Simulation summary

[HISS] c-Si, interstitial iridium atom, total magnetic moment 1 μB for q = 0 and 0 μB for q = -1 (remark: such values missed their lab check): vertical emission energy if radiative (electron capture at charge 0) = 0.31 eV, vertical photoionization energy (electron release from charge -1) = 0.75 eV, vertical emission energy if radiative (hole capture at charge -1) = 0.68 eV, vertical photoionization energy (hole release from charge 0) = 1.11 eV
[HISS] wurtzite GaN, gallium-on-nitrogen antisite defect, total magnetic moment 0 μB for q = +4 and 1 μB for q = +3 (remark: one charge is never the lowest (negative U); an unsure charge correction; such values missed their lab check): vertical emission energy if radiative (electron capture at charge +4) = 1.93 eV, vertical photoionization energy (electron release from charge +3) = 3.44 eV, vertical emission energy if radiative (hole capture at charge +3) = 0.62 eV, vertical photoionization energy (hole release from charge +4) = 2.13 eV
[HISS] diamond-cubic Ge [Fd-3m], interstitial vanadium atom, total magnetic moment 3 μB for q = +2 and 4 μB for q = +1 (remark: such values missed their lab check): vertical emission energy if radiative (electron capture at charge +2) = 0.58 eV, vertical photoionization energy (electron release from charge +1) = 0.62 eV, vertical emission energy if radiative (hole capture at charge +1) = 0.45 eV, vertical photoionization energy (hole release from charge +2) = 0.49 eV
[HISS] m-HfO₂, interstitial silver atom, total magnetic moment 1 μB for q = 0 and 0 μB for q = -1 (remark: one charge is never the lowest (negative U); such values missed their lab check): vertical emission energy if radiative (electron capture at charge 0) = 0.08 eV, vertical photoionization energy (electron release from charge -1) = 2.78 eV
[HISS] 4H-SiC, chlorine atom occupying a carbon lattice site, C(h) site, total magnetization 1 μ_B (q = +2) and 0 μ_B (q = +1) (remark: the spin is unsure; such values missed their lab check): vertical emission energy if radiative (electron capture at charge +2) = 0.67 eV, vertical photoionization energy (electron release from charge +1) = 1.62 eV, vertical emission energy if radiative (hole capture at charge +1) = 2.06 eV, vertical photoionization energy (hole release from charge +2) = 3.01 eV
[HISS] beta-Si3N4 [P63/m], interstitial H next to interstitial O, net spin 1 μB at charge -2 and 0 μB at charge -3, in a metastable form at charge -2 (remark: one charge is never the lowest (negative U); the pair isn't bound at some charges; such values missed their lab check): vertical emission energy if radiative (electron capture at charge -2) = 1.43 eV, vertical photoionization energy (electron release from charge -3) = 5.02 eV, vertical emission energy if radiative (hole capture at charge -3) = 1.61 eV, vertical photoionization energy (hole release from charge -2) = 5.19 eV
[DD-r2SCAN] β-Ga₂O₃ [C2/m], iron atom occupying a gallium lattice site, on Ga bonded to 6 O at 2.00 Å on average, magnetization 4 μB per cell at charge +1 and 5 μB per cell at charge 0 (remark: the spin is unsure; such values missed their lab check): vertical emission energy if radiative (electron capture at charge +1) = 3.48 eV
[r2SCAN meta-GGA] alpha-quartz SiO₂, interstitial gold atom, N↑ − N↓ equivalent to 1 μB at q = 0 and 0 μB at q = -1, higher-lying local minimum at q = 0 (remark: one charge is never the lowest (negative U); such energies were too low in their lab check): vertical emission energy if radiative (electron capture at charge 0) = 3.29 eV, vertical photoionization energy (electron release from charge -1) = 5.11 eV, vertical emission energy if radiative (hole capture at charge -1) = 1.50 eV, vertical photoionization energy (hole release from charge 0) = 3.32 eV